Calculations on an extra Be atom in amorphous Ni55W45 (relaxed from the largest voids, mean over sites) with r2SCAN (remark: not checked against measurements; a learned potential made the glass) yield an E_sol (ref. bulk Be) of -0.50 eV and a solution energy at the easiest hop's saddle against bulk Be of 0.79 eV. Calculations on the point defect S_O in ordered Hf0.5Zr0.5O2 (#7) (polar orthorhombic phase, Hf and Zr in alternate (001) planes, charge +1, spin 1/2, on the O site with 2 Hf and 1 Zr at a mean 2.11 Å, about C1 symmetry, nucleus: O with 2 Hf at 2.07 to 2.20 Å and 1 Zr at 2.17 Å, 2.6 Å from the atom with the most spin) with PBEsol on HSE06 geometries (remark: this charge is never the stable one; the sign means little, as η is near 1) yield a CQ(¹⁷O) of -1.05 MHz. With HISS, we obtain for Ge_3≡Ge• + F near the GeO2/Ge(001) interface (at a depth of 1.4 Å in the Ge from interface 2) (remark: one site in one model; shallow levels aren't counted; a lower structure may be missing) a defect charge stable across the Ge bandgap of 0.00 e. Calculations on a surface Cu atom (bonded to H and 9 Cu; level with the adsorbate-free surface's top heavy atom; one of 3 alike) beside reacted SbH3 (split into H2Sb (on Cu) and H (on Cu)) on pristine copper (111) substrate (surface coverage 1.14 nm⁻²) with r²SCAN ΔSCF on r²SCAN+rVV10 geometries (remark: its lab check passed, but had no case like this; other products may be lower) yield a binding energy of the Cu 2p3/2 photoemission line (zero at the Fermi level, calibrated using one measured line) of 932.69 eV, a Cu 2p3/2 binding energy shift relative to the substrate peak of -0.11 eV, an initial-state Cu 2p3/2 chemical shift referenced to the substrate signal of -0.16 eV and a Cu 2p3/2 core-level shift from the substrate line (final-state part only) of 0.05 eV. With r²SCAN ΔSCF on r²SCAN+rVV10 geometries, we obtain for a C atom (in C2H3O2; bonded to 3 H and C) of reacted acetic acid (split into C2H3O2 (on C and Si) and H (on C)) on clean hexagonal 4H-SiC(11-20) (surface coverage 0.93 nm⁻²) (remark: not checked against measurements; other products may be lower) a C 1s BE shift (reference: C attached to C and 3 H in AcOH vapor) of -1.80 eV, a ΔBE_initial-state(C 1s) vs. C bonded to 3 H and C in AcOH(g) of -0.03 eV and a core-hole screening contribution to the C 1s binding energy shift with respect to C bound to 3 H and another C in gaseous AcOH of -1.77 eV. With rev-vdW-DF2, we obtain for NbF5(ads) → NbF4(ads) + F(ads) on NbSi2(10-12) (Si termination, Nb precoverage 16.9 nm⁻²) (slab area 1.53 × 10⁻¹⁴ cm² per cell) (remark: this method missed its lab check on clean surfaces' barriers; the surface itself rearranges; the layer rearranges into a lower form than its reference; the layer is metastable; only an estimate, as no saddle converged) a transition-state energy relative to the gas-phase reactant of -4.89 eV and a transition-state energy relative to that on the clean surface, both referenced to the gas phase of -4.20 eV. With PBEsol on r²SCAN geometries, we obtain for Os on P's site in MoP (P-6m2) (remark: not checked against measurements) a solution energy of Os relative to bulk Os and bulk P of 5.28 eV. Calculations on the point defect Ge_Zn in zinc blende ZnTe (total magnetic moment 0 μB for q = +2 and 1 μB for q = +1) with r2SCAN (remark: from an extrapolated curve; such barriers missed their lab check, and real ones can be far lower) yield a classical electron capture barrier at charge +2 from the configuration coordinate diagram of 1.46 eV. Calculations on the reaction Ir(Me-amd)(CO)* → Ir(Me-amd)* + CO* on Si-terminated IrSi(011) (axes b < a < c) precovered with 15.3 Si per nm² (1.57 nm² cell, Me-amd: N,N'-dimethylacetamidinate) with r²SCAN+rVV10//rev-vdW-DF2 (remark: the same calculation in rev-vdW-DF2 missed its lab check on clean surfaces' barriers; the surface itself rearranges; the layer rearranges into a higher form than its reference, and a lower one may exist; the layer is metastable) yield a reverse activation barrier from the separately adsorbed products of 1.32 eV. Calculations on SiHI3* ⟶ SiI3* + H* on the Si-terminated ZrSi2(021) surface (c < a < b) with rev-vdW-DF2 (remark: this method missed its lab check; the path may rise further; only an estimate, as no saddle converged) yield a forward activation barrier from the adsorbed reactant of 0.13 eV and a transition-state energy relative to the gas-phase reactant of -0.69 eV. Calculations on H3O⁺-mediated hydrolysis of the Si–O bond of Si(OH)3-OH in water (1 M etchant, no further explicit water, associative path) with LC-ωPBE-D3(BJ)/SMD//B3LYP-D4 (remark: this method missed its lab check; the change with temperature is unreliable; with so few waters the barrier may be far off) yield a log10 of the per-bond transition state theory rate in s⁻¹ at 80 °C in 1 M etchant of 5.2 and a log10 of the per-bond transition state theory rate in s⁻¹ at 160 °C in 1 M etchant of 5.7. With r2SCAN, we obtain for zinc oxide (ZnO) (#186) (wurtzite, [0001] tension at a fixed hydrostatic pressure of 4 GPa, other stress components relaxed, stress and strain relative to the hydrostatic state) a volumetric strain at a tensile strain of 15% of 5.0 %, a volumetric strain at a tensile strain of 17.5% of 6.6 %, a volumetric strain at a tensile strain of 18.8% of 7.9 %, a volumetric strain at a tensile strain of 20% of 9.2 %, a volumetric strain at a tensile strain of 21.2% of 11.2 % and a volumetric strain at a tensile strain of 22.5% of 23.6 %. Calculations on the point defect Sr_In in ordered In0.125Al0.875N (#8) (ordered phase of the alloy) with HSE06 (remark: a further charge may be stable; not checked against measurements) yield a lowest stable net charge of -1 e. With binary-encounter-Bethe (BEB) theory on G0W0 levels//ωB97X-D3(BJ), we obtain for gaseous In(O2CH)2 (name: bis(formato)indium) (remark: this method missed its lab check) a peak electron-impact TICS of 14.3 Å². With r²SCAN+rVV10, we obtain for the etch step HCl(g) → Cl (on 1 Ti) + H (on 1 O), with the surface's Ti-F formed (HCl splitting its H-Cl bond, starting over Ti and O) on fluorinated anatase TiO2 (001) with terminal F at 4.7 atoms per nm² (periodic surface cell, 1.28 nm² in area) (remark: not checked against measurements) an intrinsic barrier from the adsorbed state of 0.16 eV, a relative energy of the transition state, with the separated reactants as zero of -0.11 eV, a reverse barrier of 0.57 eV and a highest overall barrier between any state and a later state on the energy profile of 0.16 eV. Calculations on a Si dangling bond (backed by three Si, a centre of the Pb family) with added Br near the interface of SiO2/Si(001) (model 3) (at a depth of 0.9 Å in the Si from interface 1) with HSE06 (remark: one site in one model; the site was built around H, so may be tight; a lower structure may be missing; not checked against measurements) yield a passivation energy relative to Br2 molecules (negative if exothermic) with the Fermi level at Si midgap of -1.99 eV and an energy change on passivation by HBr, giving off 1/2 H2, with the Fermi level at the centre of the silicon band gap (negative if energy is released) of -1.45 eV. With PBEsol on r²SCAN+rVV10 geometries, we obtain for a free-standing (100) slab of polar orthorhombic (Pca21) ZrO2 with 6 cation layers (polar axis along c, 1×2 supercell, clean surfaces, 2 In substituting for Zr in the outermost cation layer, 1 O vacancy, both per 51 Å² supercell) (remark: not checked against measurements; the doped film is only metastable) a dopant solution energy per In atom, bixbyite In2O3 consumed and monoclinic ZrO2 released of 0.192 eV per In and a change in the vacuum level difference across the slab relative to the undoped slab (surface closer to the dopants minus surface farther away) of -0.01 eV. With r2SCAN, we obtain for an O atom (bonded to 3 In and 1 Zn at 2.01 to 2.28 Å) in amorphous 2:1:2 indium-gallium-zinc oxide (pristine, quenched model 6) (remark: such values missed their lab check; a learned potential made the glass) a ¹⁷O quadrupole coupling C_Q (eQV_zz/h) of 2.53 MHz and an EFG asymmetry parameter η of 0.59. With a mean-field microkinetic model on optB88-vdW//rev-vdW-DF2 (worse than guessing on published processes), we obtain for thermal ALD of Mo on Mo(110) from MoHCp(CO)3, then HCOOH (doses: 10 Pa for 2 s then 100 Pa for 10 s, with 5 s purges) (remark: this model missed its lab check; the model has no sink for the precursor's carbon, so any that stays limits growth; saturation is unsure, as dense layers rebuild the surface; no growth of Mo, with solid MoO2 favoured; that may be false, as this functional puts deposition too far uphill) a net per-cycle Mo growth at 200 °C of 0.021 atoms/nm². With rev-vdW-DF2, we obtain for the reaction Hf(MeCp)2N* → Hf(MeCp)2* + N* on Hf/N-terminated HfN(100) (remark: this method missed its lab check; an adsorbate's ring lies on the surface, and has nearly left its metal; the barrier may be far too high, as the path may not begin at the reactant's lowest pose) a forward activation barrier from the adsorbed reactant of 2.68 eV. With G0W0@ωB97X-D3(BJ)//ωB97X-D3(BJ), we obtain for gaseous SnMe3(dmp) (name: (3-dimethylaminopropyl)trimethyltin) (remark: not checked against measurements) a binding energy of the occupied level numbered 20 from the HOMO, degenerate sets counted once of 28.6 eV. Calculations on vacancy-mediated gold diffusion in zirconium diboride (ZrB2) (#191) (Zr-substitutional, in a pair with V_Zr, rich limits at Δμi = 0 or zero vacancy formation energy, whichever is reached first, without other compounds) with RPBE on r²SCAN geometries (remark: the same calculation in r2SCAN missed its lab check; may not be converged with the cell's size; diffusion in real samples may be far faster) yield a Q with thermal equilibrium vacancies (Zr-rich limit) of 9.08 eV and a Q with thermal equilibrium vacancies (B-rich limit) of 6.09 eV. Calculations on the reaction Zr(N(CH3)2)2(Cp)* → Zr(N(CH3)2)2* + (Cp)* on Al-terminated D023-ZrAl3(110) with optB88-vdW//rev-vdW-DF2 (remark: this method puts whole depositions too far uphill) yield a reaction energy with each species adsorbed separately of 0.90 eV. Calculations on Mn on B's site in BN (F-43m) (charge +2, spin 1, about Td symmetry, nucleus: B with 4 N at 1.55 to 1.57 Å, 4.44 Å from the atom with the most spin, mean of 12 alike) with r²SCAN on HSE06 geometries (remark: in a test radical the isotropic part was over 25% off the all-electron value) yield an isotropic ¹¹B hyperfine coupling constant of 0.34 MHz and a b(¹¹B) (A∥ = a + 2b) of 0.29 MHz.